DFT results

According to HISS, Si$_{\mathrm{i}}$ in α-quartz SiO$_2$ [P3$_2$21] (net spin moment: 0 μB for charge +4, 1 μB for charge +3, metastable defect configuration for charge +3) (remark: one charge is never the lowest (negative U); an unsure charge correction; such values missed their lab check) has an E$_{rel}$ (q = +4, from the q = +3 geometry) of 3.74 eV. At the DD-r2SCAN level, Ni$_{\mathrm{i}}$ in wurtzite GaN (μ$_{tot}$(q = +1) = 1 μB, μ$_{tot}$(q = 0) = 0 μB) (remark: such values missed their lab check) shows an E$_{rel}$ (q = +1, from the q = 0 geometry) of 0.90 eV, a dimensionless Huang–Rhys coupling constant S for the defect relaxing in charge state +1 from its charge 0 geometry of 34, a 1D effective phonon energy ħΩ, charge +1, +1/0 CCD of 23 meV, an E$_{rel}$ (q = 0, from the q = +1 geometry) of 0.80 eV, a dimensionless Huang–Rhys coupling constant S for the defect relaxing in charge state 0 from its charge +1 geometry of 27 and a 1D effective phonon energy ħΩ, charge 0, +1/0 CCD of 26 meV.